DFT results

According to r²SCAN, W₃TaSe₄Te₄ (space group Pmm2, orthorhombic) (remark: doubtful: it includes the strain energy of another functional's geometry) has a formation energy from the elements of -0.42 eV/atom.
According to r2SCAN+D3(BJ), HfV₂S₄Se₂ (space group P-3m1, trigonal) (same cell size and shape as HfZr₂S₄Se₂) has a magnetization M of 0.24 μ_B/atom.